With r2SCANh, we obtain for rhombohedral AsB5P2Sb2 [No. 160] a calculated smallest direct gap of 1.897 eV. Calculations on orthorhombic BeCdSSe [No. 31] (+0.8% biaxial strain in the (001) plane) with PBEsol+D3(BJ) yield a calculated smallest direct gap of 1.831 eV. Calculations on trigonal Sb4Se7Sn [No. 164] with HISS yield a calculated smallest direct gap of 0.407 eV. Calculations on trigonal AsMg2SbSr [No. 156] with GW (G0W0@HSE06) yield a calculated smallest direct gap of 2.067 eV. With HISS, we obtain for orthorhombic Cl6NS2Sb [No. 71] (at 2 GPa) a calculated smallest direct gap of 3.152 eV. With r2SCAN, we obtain for Ba2AgO2F [R-3m] a calculated smallest direct gap of 3.139 eV. Calculations on chalcopyrite magnesium silicon phosphide (-2.25% uniaxial strain along [001], other dimensions held) with DD-r2SCANH yield a calculated smallest direct gap of 2.009 eV. In the lab, unstrained MgSiP2 (chalcopyrite, I-42d) shows a band gap of 2.03 eV (298 K, pseudodirect, E perpendicular to c, photoconductivity). With PBEsol, we obtain for cubic lithium phosphate (Li3PO4) [No. 215] a calculated smallest direct gap of 5.712 eV. Experiment gives Li3PO4 (γ, Pnma) a band gap of 8.0 eV (single crystal). With HSE06, we obtain for cubic AgCl6I [No. 225] a calculated smallest direct gap of 1.963 eV. Calculations on Mg2Zn3SSe4 [R3m] with OFR2 yield a calculated smallest direct gap of 1.829 eV. Calculations on orthorhombic S3SeSn2 [No. 46] (-3% biaxial strain in the (001) plane, other dimensions held) with HISS yield a calculated smallest direct gap of 1.611 eV. With r2SCAN, we obtain for CuAu-ordered InGaP2 [P-4m2] a calculated smallest direct gap of 1.361 eV. In experiments on Ga0.5In0.5P (alloy, F-43m), the band gap is 1.98 eV. With HSE06, we obtain for rhombohedral Cl6K3Sc [No. 148] (+2.4% uniaxial strain along [0001]) a calculated smallest direct gap of 5.869 eV, an energy relative to the unstrained cell of 1.011 meV/atom and a uniaxial stress, positive in tension of 0.433 GPa. Calculations on orthorhombic lanthanum gallate (-1.5% biaxial strain in the (001) plane) with HISS yield a calculated smallest direct gap of 6.211 eV. As measured, unstrained LaGaO3 (orthorhombic perovskite, Pnma) has a band gap of 4.4 eV. Calculations on tetragonal LiNaO4SiSr [No. 82] (-3% biaxial strain in the (001) plane) with AM05 yield a calculated smallest direct gap of 5.114 eV. Calculations on triclinic GaPSSe3 [No. 1] with PBE0 yield a calculated smallest direct gap of 3.721 eV. Calculations on monoclinic LuN3W [No. 6] with HSE06 yield a calculated smallest direct gap of 1.612 eV and a hole mass (harmonic mean over directions) of 0.450 m_e. Calculations on tetragonal GeLi2N2 [No. 139] with PBEsol yield a calculated smallest direct gap of 2.162 eV. With r2SCAN, we obtain for orthorhombic Au2BaSnTe4 [No. 23] a calculated smallest direct gap of 0.359 eV. With HSE06, we obtain for tetragonal Li2O4PbZn [No. 121] a calculated smallest direct gap of 2.388 eV. With r2SCAN+D3(BJ), we obtain for orthorhombic AlB2InP4 [No. 25] (at 10 GPa) a calculated smallest direct gap of 0.481 eV. Calculations on CaTlSbBr2Cl4 [C2] (+3% uniaxial strain along [001], other dimensions held) with DD-r2SCANH yield a calculated smallest direct gap of 4.993 eV. Calculations on rhombohedral Al2GaInN4 [No. 166] (+2% biaxial strain in the (0001) plane) with rev-vdW-DF2 yield a calculated smallest direct gap of 2.111 eV. Calculations on rhombohedral Cd3Mg2S4Se [No. 160] (+1.5% biaxial strain in the (10-10) plane) with HSE06 yield a calculated smallest direct gap of 1.958 eV, an energy relative to the unstrained cell of 2.913 meV/atom and a mean in-plane stress, positive in tension of 1.242 GPa.